First-principles data

SrLaNS (No. 160) by DFT (PBEsol) → me* 0.57 m0
Cs4BeBi2 (R-3m) by HSE06 hybrid DFT → calculated Eg 1.16 eV